Calculated properties

crystal; space group; case; method; result
HfZrRu₂Sb₂; P-4m2; -; rVV10; ΔEf -0.44 eV per atom
Ni2PbO4; Fd-3m; -; PBEsol+SOC; magnetization M 0.43 Bohr magnetons per atom
SrMgInAl₂; Imm2; -; SevenNet-l3i5 (machine-learned potential); K0 42 GPa
In5NP4; R3m; +1.5% uniaxial strain along [0001]; SevenNet-0 (machine-learned potential); "E_strain 1.402 meV per atom; σ (uniaxial, tension positive) 1.239 GPa"